{"compound": "Sr3Al2Ge4 (strontium aluminum germanide)", "space_group": "C2/m, #12", "system": "(110) surface, 3.9 Å thick", "method": "optB88-vdW", "ionisation energy [eV]": 3.06}
{"compound": "Li2CaBr4", "space_group": "C2/m", "system": "(110) surface, 16.2 Å film", "method": "PBEsol+D3(BJ)", "calculated E_g^dir [eV]": 4.310}
{"compound": "intermetallic Pt5Au", "space_group": "P4/mmm, #123", "system": "substitutional Ni on the Pt site (Ni_Pt) (site 3 of 3), 10% Ni-doped", "method": "r2SCAN meta-GGA", "unit-cell parameter a [Å]": 2.777, "cell length c [Å]": 11.92, "mean dopant-site bond length (CN = 12) [Å]": 2.724, "change in average atomic volume [%]": -2.049}
{"compound": "tetragonal TiPbO3", "method": "RS-DDH", "median of the optical transition energies [eV]": 7.978}
{"compound": "ZrSnS4 (zirconium tin sulfide)", "space_group": "Pmn2_1, #31", "system": "freestanding sheet, 2-layer slab", "method": "HSE06 hybrid DFT", "calculated band gap [eV]": 1.15}
{"compound": "MgY3Sc3Se8", "space_group": "R-3m", "system": "neutral Y vacancy, 30-atom cell", "method": "HSEsol", "electronic density of states near the Fermi level (within about 0.4 eV) [states/eV per atom]": 0.227}
{"compound": "HfWO4 (hafnium tungsten oxide)", "space_group": "Cmmm, #65", "method": "SevenNet-0 (machine-learned potential)", "remark": "doubtful: it relaxed to a cell whose proportions differ from the given one's by over 8%", "volume per atom [Å^3/atom]": 12.5}
{"compound": "Sn2Se3 (tin selenide)", "space_group": "R-3c, #167", "system": "(0001) surface, 9.7 Å thick", "method": "r²SCAN+D3(BJ)", "work function φ [eV]": 4.78}
{"compound": "TiHf2S2Se4", "space_group": "C2/m, #12", "method": "r²SCAN+D3(BJ)", "calculated band gap [eV]": 0.37}
{"compound": "In2CrAlO6 (indium chromium aluminum oxide)", "space_group": "R3, #146", "system": "substitutional Hg on the Al site (Hg_Al), on 1 of 4 sublattice sites", "method": "vdW-DF2", "remark": "doubtful: it includes the strain energy of another functional's geometry", "substitutional energy [eV]": 8.73}
{"compound": "YSc2ZrSb2 (yttrium scandium zirconium antimonide)", "space_group": "I4mm, #107", "system": "substitutional Nb on the Zr site (Nb_Zr), on 1 of 5 sublattice sites", "method": "DFT (PBEsol)", "substitutional energy [eV]": 1.42}
{"compound": "L12 Ru3Nb", "space_group": "Pm-3m, #221", "method": "DFT (PBEsol)", "electronic density of states near the Fermi level (within about 0.4 eV) [states/eV per atom]": 1.103}
{"compound": "intermetallic Sc2PtPdGa4(010) surface", "space_group": "Amm2, #38", "system": "4.2 Å thick", "method": "HSE06 hybrid DFT", "work function φ [eV]": 4.23}
{"compound": "ScHf2N3", "space_group": "P-3m1", "method": "DFT (PBEsol)", "softest optical mode frequency at q = 0 (negative if unstable) [cm-1]": 109.7}
{"compound": "intermetallic Sc4NiCu3", "space_group": "P4/mmm, #123", "method": "PET-OMat-S (machine-learned potential)", "elastic tensor component C44 [GPa]": 47.47, "Hill-averaged Poisson ratio": 0.327, "isotropic aggregate V_P [km s⁻¹]": 5.121, "isotropic aggregate V_S [km s⁻¹]": 2.597, "elastic Debye temperature θ_D [K]": 338.3}
{"compound": "Mo2W2S3Te5", "space_group": "P3m1, #156", "method": "BEEF-vdW", "enthalpy of formation [eV/atom]": -0.33}